First-principles data

F at an interstitial site in amorphous In-Ga-Zn oxide (In:Ga:Zn = 2:1:3 at. ratio), site of a threefold-coordinated fluoride anion at charge -1, F–Zn distances of 1.97, 2.05 and 2.45 Å, Fermi energy at the conduction band edge, with respect to ½F<sub>2</sub> by DFT-HSE06 (remark: a learned potential made the glass; not checked against measurements; one site in one model) → E^f (q = -1) -2.91 eV